{"compound": "TiCrO4", "space_group": "Pmn21", "method": "DFT-PBEsol", "longest distance from O to its first shell of neighbours [Å]": 2.006}
{"compound": "HfTi2SnS8", "space_group": "C2/m", "method": "PET-OMAD-S (machine-learned potential)", "remark": "without LO-TO splitting", "highest zone-center phonon frequency [cm⁻¹]": 344}